Calculated properties

titanium dioxide-II, In_Ti, 1-in-16 replacement
functional: r²SCAN+D3(BJ)
total spin magnetic moment of the cell: 0.907 Bohr magnetons
largest local spin magnetic moment μ_spin: 0.090 Bohr magnetons

AgCNO (space group P21/m, No. 11), Sb_Ag, 1-in-8 replacement
functional: r²SCAN+D3(BJ)
total spin magnetic moment of the cell: 2 Bohr magnetons
largest local spin magnetic moment μ_spin: 0.479 Bohr magnetons

I2La2Pb (space group R-3m, No. 166), neutral V_La, 35-atom supercell
functional: DSH
total spin magnetic moment of the cell: 1 Bohr magnetons
largest local spin magnetic moment μ_spin: 0.068 Bohr magnetons

Mg2S4SeZn3 (space group Cm, No. 8), neutral V_Mg (next to 3 S and 1 Se), 30-atom supercell
functional: DD-r²SCANH
remark: doubtful
total spin magnetic moment of the cell: 2 Bohr magnetons

HfO8SiSn2 (space group I-4m2, No. 119), neutral V_Hf, 48-atom supercell
functional: DFT-LDA
remark: doubtful: the moment doesn't fit the electron count, so bands are partly filled on this k-mesh
total spin magnetic moment of the cell: 1.811 Bohr magnetons
largest local spin magnetic moment μ_spin: 0.320 Bohr magnetons

Al3Np (space group Pm-3m, No. 221), La_Np, 1-in-8 replacement
functional: rev-vdW-DF2+SOC
remark: doubtful: the moment doesn't fit the electron count, so bands are partly filled on this k-mesh
total spin magnetic moment of the cell: 4.119 Bohr magnetons
largest local spin magnetic moment μ_spin: 3.378 Bohr magnetons
maximum absolute m_orb over all atomic sites: 2.615 Bohr magnetons

calcite-type manganese carbonate, neutral V_Mn, 40-atom supercell
functional: GGA-PBEsol
total spin magnetic moment of the cell: 3 Bohr magnetons
largest local spin magnetic moment μ_spin: 4.107 Bohr magnetons

C2N2NiS2 (space group C2/m, No. 12), Ga_Ni, 1-in-4 replacement
functional: PBEsol+SOC
total spin magnetic moment of the cell: 4.994 Bohr magnetons
largest local spin magnetic moment μ_spin: 1.168 Bohr magnetons
maximum absolute m_orb over all atomic sites: 0.105 Bohr magnetons